{"formula": "RbAg₂I₃", "sg": "Cmcm, No. 63", "xc": "PET-OMAD-S (machine-learned potential)", "bulk modulus B0 [GPa]": 11}